r²SCAN+rVV10 predicts that monoclinic (P21/c) Hf0.5Zr0.5O2 with Mg on 3.12% of the cation sites and compensating vacancies on 1.56% of the O sites (clamped to the polar phase's (111) plane at +2% biaxial strain, in its own lowest orientation, one quasi-random Zr16Hf15MgO63 cell) has an effective coordination number of Mg of 5.7, a mean bond length of Mg of 2.115 Å, an effective coordination number of Hf of 6.7, a mean bond length of Hf of 2.124 Å, an effective coordination number of Zr of 6.6 and a mean bond length of Zr of 2.136 Å.
DD-r²SCAN + one-dimensional multiphonon theory with HSE06 coupling gives a Fe dopant on an In site in bixbyite In2O3 in Ia-3, #206 (on In bonded to 6 O at 2.19 Å on average, magnetization 4 μB per cell at charge +1 and 5 μB per cell at charge 0) (remark: other routes probably dominate; such values missed their lab check badly, and real capture can be far faster) a direct multiphonon capture cross-section at 300 K (electron capture at charge +1) of 6e-24 cm².
r²SCAN molecular dynamics gives the recoil ejection of O from the surface of bare monoclinic HfO2(-111) (kick along the outward normal to the O atom, which has 2 O-Hf bonds to the surface and is outermost, 1.31 nm² cell at 0 K, one trajectory after a recoil of 10.97 eV) a force pulling the O back (at 4.82 fs) of 5.60 eV/Å, a force pulling the O back (at 10.41 fs) of 5.69 eV/Å, a force pulling the O back (at 16.16 fs) of 3.49 eV/Å, a force pulling the O back (at 24.59 fs) of 1.46 eV/Å, a force pulling the O back (at 34.21 fs) of 1.05 eV/Å and a force pulling the O back (at 44.91 fs) of 0.73 eV/Å.
scalar-relativistic ωB97M-V gives a free pair of neutral boron and indium atoms (zero of energy at infinitely separated atoms, lowest electronic state obtained) (remark: not checked against measurements) an interaction energy (0.9 Å apart) of 69.12 eV, an interaction energy (1 Å apart) of 44.68 eV, an interaction energy (1.1 Å apart) of 29.46 eV, an interaction energy (1.2 Å apart) of 19.51 eV, an interaction energy (1.3 Å apart) of 12.75 eV and an interaction energy (1.4 Å apart) of 8.057 eV.
ωB97M-V without VV10//ωB97X-D3(BJ) predicts that gaseous P(NMe2)2 (name: bis(dimethylamido)phosphorus) has a dipole moment of 1.54 D.
HSE predicts that F on O's site next to Li on Zn's site in InGaZnO4 in P2/m (Ga and Zn ordered in rows, charge +2, spin 1, on the O site with 3 In and 1 Zn at a mean 2.12 Å, about C1 symmetry, nucleus: F with 1 Li at 2.04 Å and 3 In at 2.29 to 2.33 Å, part of the defect, 2.79 Å from the atom with the most spin) has a net spin on the atom (in its Voronoi cell) of 0.007 electrons and a net p spin on the atom (in its PAW sphere) of 0.008 electrons.
rev-vdW-DF2 gives the reaction cyclo[CH(SiI)CHCHCHCH]* → (Cp)* + SiI* on Co/Si-terminated CoSi(100) a Si-C distance in the transition state (breaking bond) of 2.45 Å, a magnitude of the transition state's imaginary frequency (rigid slab) of 176 cm-1, a net Bader charge on the adsorbate in the transition state of -0.37 e and a zero-point correction to the forward barrier of -0.06 eV.
r²SCAN+rVV10 predicts that O2 adsorbed on the clean Pd(111) surface (molecularly adsorbed at 0.95 per nm²) (remark: this method missed its lab check) has an adsorption energy (negative if bound) of -1.03 eV.
r²SCAN+rVV10 on rescaled rev-vdW-DF2 geometries gives inward transport of sulfur atoms at the (111)-oriented rhodium surface (1.8 S/nm², most stable site at depth ≤ 2.15 Å → most stable site at 2.15–4.3 Å depth) (remark: not checked against measurements; the slab may have a lower magnetic state; a host atom moved far off its site; the saddle leads to a state with a displaced host atom) an overall barrier (without zero-point energy) of 2.85 eV.
RPBE on r²SCAN+rVV10 geometries gives one Ru atom on a free-standing pristine PtSe2 monolayer with the octahedral 1T structure (remark: the same calculation in r2SCAN+rVV10 missed its lab check; may not be converged) a binding energy (at its deepest site, against the free atom, positive if bound) of 3.57 eV and an energy relative to the free atom (at the transition state for passing through) of -2.17 eV.
B2GP-PLYP-D3(BJ)//ωB97X-D3(BJ) predicts that gaseous RhCl2(NH2)⁺ (doublet, cation of: amidodichlororhodium) has an electronic energy of the quartet relative to the doublet of 0.67 eV.
HSE predicts that a Si atom (bonded to 4 O at 1.60 to 1.62 Å; 6.0 Å into the amorphous SiO2 from the interface) in a stack of SiO2 on fully relaxed (001) Si0.25Ge0.75 (remark: one small model of the interface; the alloy is an ordered stand-in) has an intrinsic-atomic-orbital (IAO) charge of Si (ground state) of 1.85 e.
RPBE gives Si substituting for Mo at the coincidence interface of tetragonal MoSi2(110) with N-terminated wurtzite AlN(000-1) (single antisite per 0.71 nm², domain-matched 4:9 in surface cells, rotated 0.1°, residual strain of -2.8% and -3.1% in the AlN) (remark: the same calculation in r2SCAN missed its lab check; an idealized interface, with no sites tried inside the AlN; the conductor would break within itself first; the fracture surfaces are metastable; includes a transfer of charge that parted faces wouldn't have) a Rice-Wang change in the work of separation per antisite atom (negative if embrittling) (antisite atom on the AlN fracture surface) of -5.29 eV.
ωB97M-V//r²SCAN+rVV10 gives tricarbonyl(trimethylenemethane)ruthenium adsorbed on Si0.5Ge0.5(100)-2×1 surface with one hydrogen atom bonded to each end of every dimer (surface cell area 1.22 nm²) (remark: not checked against measurements; one random arrangement of the alloy) a molecular adsorption energy (negative if bound) of -0.52 eV.
r²SCAN gives Hf0.5Zr0.5O2 with the monoclinic P21/c structure, Y acceptors on 6.25% of the cation sublattice, O-site vacancies (1.56%) providing charge compensation (in-plane lattice fixed to the polar phase's (001) plane at 0% biaxial strain, most stable orientation of this phase, one Hf15Zr15Y2O63 special quasirandom structure) (remark: not checked against measurements) a computed band gap (counting any defect levels) of 4.24 eV.
B2GP-PLYP-D3(BJ)//ωB97X-D3(BJ) predicts that gaseous Ti(OEt)2 (name: diethoxotitanium) (remark: not checked against measurements; spin-contaminated) has a vertical electron affinity of 0.32 eV, an adiabatic electron affinity of 0.41 eV and an anion vertical detachment energy of 0.42 eV.
When TiSi2 (Fddd) is measured, the work function is 4 eV (approximate mid-value of reported values). r²SCAN+rVV10//rev-vdW-DF2 predicts that the (111) surface of TiSi2 in Fddd (outer planes as cut: Ti/Ti/Si/Si at depths of 0.0/0.9/1.3/2.2 Å, axes: 4.8 × 8.3 × 8.5 Å) (remark: not checked against measurements) has a work function of 3.26 eV.
PBE0-D3(BJ)//ωB97X-D3(BJ) predicts that dissociative electron capture by gaseous AlOBr to give AlBr + O⁻ (remark: not checked against measurements) has a thermochemical threshold energy at 0 K of 2.81 eV.
r²SCAN+rVV10 predicts that the reaction In(CH3)2* → InCH3* + CH3* (decomposition of an adsorbed fragment; the group's CH3 moves to a surface Si atom that is three or more bonds from its site, and its In atom bonds to a surface Si atom that is two bonds from its site) at the two atoms of one dimer (Si-In(CH3)2 and Si-CH3) on Si(001) 2×1 surface without co-adsorbates (2.36 nm² supercell) (remark: this method missed its lab check on barriers; the path was followed in a higher electronic state; the surface rearranged as it relaxed) has an activation barrier of 0.23 eV and a reverse barrier of 1.81 eV.
r²SCAN with semicore states gives an O atom (bonded to 3 In and 1 Zn at 2.01 to 2.27 Å) in amorphous InGaZnO_x (In/Ga/Zn molar ratio 1/1/2) (pristine, quenched model 3) (remark: such values missed their lab check; a learned potential made the glass) a quadrupole coupling C_Q of ¹⁷O of -1.69 MHz.
r²SCAN gives a Ge dopant on an As site in AsGa (most stable configuration of each charge state) an isotropic principal value of the elastic dipole (positive if it expands the crystal) (charge -1, Fermi level at the valence band top) of 0.6 eV.
ωB97M-V//ωB97X-D3(BJ) gives removal of one neutral bromine atom from gaseous ZnClBr⁻ to leave ZnCl⁻ (remark: not checked against measurements) a dissociation energy at 0 K of 2.80 eV.
GGA-PBEsol gives the (2 -1 1) free surface of AlRu in Pm-3m, #221 (unreconstructed, vicinal to Al-ended (100), lowest-energy edge termination in PBEsol at midway chemical potentials, whose least coordinated atom is Al with 6 neighbours, stoichiometric) (remark: not checked against measurements) a surface energy (chemical potentials midway between the pure elements' limits) of 2.12 J/m².
r²SCAN predicts that Au4CaCd2 in I4/mmm, #139 (structure optimized with r2SCAN) has a mean Fermi velocity of 10.2 ×10⁵ m/s.
transition-state theory on rev-vdW-DF2//r²SCAN+rVV10 predicts that H2 adsorbed on a full inhibitor layer of ethanol (bound by EtOH → C2H5O* + ½ H2; 6.7 per nm²) on bare TiN(100) (1.78 nm² cell, gas at 10 Pa) (remark: r2SCAN+rVV10 missed its lab check on layers' densities and losses) has a log10 of the equilibrium fractional coverage by the intact molecule, ignoring reactions (250 °C) of -11.3.
LC-ωPBE-D3(BJ)/SMD//B3LYP-D4 with no outer waters predicts that the aqueous conversion of [Co(NH3)(OH)(H2O)4]⁺ (octahedral, quartet) to [Co(NH3)(OH)(H2O)2]⁺ (tetrahedral, quartet) (H₂O(l) used to balance the equation) (remark: not checked against measurements; a structure keeps a stray imaginary mode) has a standard Gibbs energy change at 25 °C of -9.0 kJ/mol.
rev-vdW-DF2 gives Al(CH3CH(CH2)CH3)2Br* on γ-TiAl(110) with Al termination (remark: this method missed its lab check on binding energies; some starts fell apart, so it may be short-lived) a harmonic free energy of adsorption at 10 Pa (200 °C) of -0.05 eV, a harmonic free energy of adsorption at 10 Pa (300 °C) of 0.25 eV and a harmonic free energy of adsorption at 10 Pa (400 °C) of 0.55 eV.
HSE06 on r²SCAN+rVV10 geometries gives polar o-Hf0.5Zr0.5O2 with 6.25% of the cations replaced by Ge ((001) film, 0% biaxial strain, Hf15Zr15Ge2O64 SQS cell, homogeneous polarization switching with polar and spacer layers interchanged) (remark: not checked against measurements) a switching barrier of 29.8 meV per formula unit.
r²SCAN+rVV10 predicts that Ni_4 cluster on monolayer MoSe2 (most stable horizontal arrangement) has a shortest Ni-Ni distance within the cluster of 2.34 Å, a shortest distance to a surface Se atom of 2.13 Å, a net Bader charge on the cluster of 0.71 e, a net Hirshfeld spin moment on the cluster of 0.0 μB and an adhesion energy against the free cluster frozen in this shape (positive if bound) of 7.17 eV.
r²SCAN+rVV10 predicts that the reaction RuCp2 → C10H9Ru* + H* (by C-H scission; RuCp2 = bis(cyclopentadienyl)ruthenium) at a full inhibitor layer of pyridine (bound by pyridine → C5H4N* + ½ H2; 4.7 per nm²), less one molecule per cell, on bare (111) face of copper (surface cell area 1.48 nm²) (remark: not checked against measurements) has a transition-state energy (relative to the separated reactants) of 1.16 eV, an activation barrier (from the adsorbed state) of 1.87 eV, a shift of the transition-state energy by the inhibitor (inhibited less uninhibited surface, each at its best site) of 0.94 eV and a reaction energy (from the separated reactants to the adsorbed products) of 0.38 eV.
r²SCAN+rVV10 gives the reaction Si-O + H2O → Si-OH + H-O of one molecule with one Si-O bond in OSG network (SiCOH) of composition Si22C22O33H66 with as many CH3 groups as silicon atoms (representative scissile bond of 1.63 Å, attacked Si center bearing 3 O and 1 C, departing O 2-fold coordinated by Si with a bond angle of 130°) (remark: this method missed its lab check on reaction energies; the glass is a bond-switching model) a free energy of reaction (each gas at 1 bar, 25 °C) of 0.54 eV, a free energy of reaction (each gas at 1 bar, 400 °C) of 1.15 eV and a free energy of reaction (each gas at 1 bar, 900 °C) of 1.92 eV.
ωB97M-V/SMD//B3LYP-D4 predicts that the first transition state in the aqueous cleavage of the Si-O bond of Si(CH3)(OH)2-OH (a cluster model of a low-k organosilicate) by F⁻ (3 further explicit waters, etchant at 1 mol/L, associative path; at this point: Si-F forms) has a Si-O Wiberg bond order (bond to the leaving group) of 0.65, an intrinsic atomic orbital charge on the central Si of 1.82 e, an intrinsic atomic orbital charge on the leaving O of -0.90 e and a Si-F Wiberg bond order (forming bond) of 0.19.